r2SCAN predicts that the (001) face of pyrite-type PbO₂ (8.1 Å slab) has a mean NN distance of 2.085 Å, a distance between the top and bottom atomic planes of the slab of 7.245 Å and a min. internuclear distance of 2.036 Å. GAM gives the (010) face of Zn₃SeTe₂ (Cc, #9) (12.6 Å slab) an EA of 3.60 eV. HSE06 predicts that CuMnBiSe₃ (P2₁/m, #11) (remark: not the ground state) has a formation energy from the elements of -0.51 eV/atom. WC gives carbon replacing nitrogen (next to 1 Ga, 2 Sn and 1 Zn) in Zn₃Ga₂Sn₃N₈ (P4̄, #81) (x_C = 12.5%) a computed largest energy gap near the Fermi level of 0.307 eV and a computed E_LUMO − E_HOMO of 0.000 eV. HSE06 gives manganese replacing magnesium in MgO₂ (Pa3̄, #205) (sublattice concentration 1/16) a unit-cell edge length a of 4.849 Å, an average distance from the dopant site to its 6 nearest neighbors of 2.159 Å and a change in average atomic volume of 0.944 %. PET-OMAD-S (machine-learned potential) predicts that the (112̄0) face of In₂Ga₂PSb₃ (R3̄m, #166) (4.0 Å slab) has an E_surf of 0.34 J/m². r2SCAN predicts that Nb₃Rh (P4/mmm, #123) has a unit-cell edge length a of 4.533 Å and a c-axis lattice parameter of 3.271 Å. HSE06 gives the (101̄0) face of Mg₂MnPd₃ (P3̄m1, #164) (7.6 Å slab) (remark: not the ground state) a N(E) within ~0.2 eV of E_F of 0.341 states/eV per atom and a DOS spin polarization near E_F of -7.68 %.